crystal  symmetry  case  theory  remark  result
adsorbed CH3CH(CH3)OH on Ru(0001)  -  -  optB88-vdW//rev-vdW-DF2  the same calculation in rev-vdW-DF2 missed its lab check  ΔE_ads (negative for stable adsorption) -0.97 eV; formation energy w.r.t. CH4(g) + H2O(g) + H2(g) 1.15 eV
CoSi2 (cobalt disilicide)  Fm-3m  (100) face, outer planes as cut: Si2/Co/Si2/Co at depths of 0.0/1.3/2.7/4.0 Å  optB88-vdW//rev-vdW-DF2  not checked against measurements  γ_surf (at mid-range chemical potentials) 1.96 J/m^2
chlorinated α-Al2O3(0001), with 5.1 terminal Cl and 5.1 bridging OH per nm²  -  band of the O-H stretch of OH bonded to three Al (7 modes per cell), cell covering 1.4 square nanometres  DFT (PBEsol)  not checked against measurements; rough, from few k-points  in-plane IR intensity per cell (x + y) 1300 km/mol
the reaction CH3NH* → CH3N* + H* on Co/Si-terminated CoSi(100)  -  -  optB88-vdW//rev-vdW-DF2  the same calculation in rev-vdW-DF2 missed its lab check  transition-state energy relative to the adsorbed reactant 1.45 eV